* the reaction Rh(CH2CHCH2)(CO)2* → Rh(CH2CCH2)(CO)2* + H* on Si-terminated MnP-type RhSi(011) (axes b < a < c) precovered with 3.8 N(CH3)2 per nm², 1.58 nm² cell: harmonic transition-state theory on optB88-vdW//rev-vdW-DF2 (remark: the same calculation in rev-vdW-DF2 missed its lab check on clean surfaces' barriers; the barrier may be too low, as DFT didn't follow the whole path; may be too fast, as any rise to the separated fragments isn't counted) log10 k_fwd (s⁻¹) at 200 °C -3.2, log10 k_fwd (s⁻¹) at 300 °C -0.2, log10 k_fwd (s⁻¹) at 400 °C 1.9, log10 of the unblocked reaction probability per gas-surface encounter at 300 °C (no blocking by the layer) -2.7
* chlorinated α-Al2O3(0001), with 5.1 terminal Cl and 5.1 bridging OH per nm², recoil ejection of Cl from the surface, kick along the outward normal to the Cl atom, which has 1 Cl-Al bond to the surface and is outermost, 1.37 nm² cell at 0 K, one trajectory after a recoil of 6.463 eV: r2SCAN molecular dynamics displacement of Cl along the outward surface normal after 8.8 fs 0.50 Å, displacement of Cl along the outward surface normal after 19.3 fs 1.02 Å, displacement of Cl along the outward surface normal after 31.3 fs 1.51 Å, displacement of Cl along the outward surface normal after 47.8 fs 2.03 Å, displacement of Cl along the outward surface normal after 67.3 fs 2.53 Å
* Ir(111), with a quarter layer of O in fcc hollows (2×2), I atom (bonded to Ti, and to Ir of the surface) of intact adsorbed TiI4, coverage 0.98 per nm²: RPBE ΔSCF on r2SCAN+rVV10 geometries (remark: not checked against measurements; at best metastable, as a reacted form is lower; a bond of the surface opens) core-level I 3d5/2 binding-energy shift (relative to I bonded to Ti in gaseous titanium tetraiodide, after adding the adsorbate-free surface's work function) -1.71 eV
* H2O adsorbed on the Ru(10-15) surface at an ethylbenzene precoverage of 1.8 nm⁻², 1.69 nm² cell, PhEt: ethylbenzene: rev-vdW-DF2 net charge of the adsorbed species by Bader analysis -0.02 e, change in work function due to adsorption -0.02 eV, wavenumber of the stiffest harmonic adsorbate mode 3457 1/cm
* gaseous BMe2(tBu), name: (tert-butyl)dimethylborane: ωB97X-D3(BJ) Hirshfeld charge of the boron atom 0.19 e, Hirshfeld charge per methyl ligand -0.07 e, Hirshfeld (stockholder) charge of the tertiary butyl group -0.06 e
* hexagonal GaN, Sc–Zn complex (ScGa–ZnGa), charge -1: DFT-r2SCAN (remark: such values missed their lab check, which had only other elements) initial-state Ga 2p BE shift vs. pristine bulk (one atom, 2.8 Å from defect center) -0.50 eV, initial-state Ga 2p core-level binding-energy shift relative to the perfect crystal, averaged over 2 atoms 3.5 Å from the defect center -0.47 eV, initial-state Ga 2p BE shift vs. pristine bulk (one atom, 4.0 Å from defect center) -0.47 eV, initial-state Ga 2p core-level binding-energy shift relative to the perfect crystal, averaged over 2 atoms 4.2 Å from the defect center -0.46 eV, initial-state Ga 2p core-level binding-energy shift relative to the perfect crystal, averaged over 2 atoms 4.6 Å from the defect center -0.46 eV
* the reaction Hf(NH3)F* → HfF* + NH3* on Hf/N-terminated HfN(100): r2SCAN+rVV10//rev-vdW-DF2 (remark: this method puts whole depositions too far uphill) Δ_rE for separately adsorbed species 0.02 eV
* H-covered 2×2 InN(0001) with adsorbed N adatoms, reaction H* → H(g) (desorption of a radical) at a surface N adatom, 1.30 nm² cell: r2SCAN+rVV10 pre-cleavage N-H bond length 1.02 Å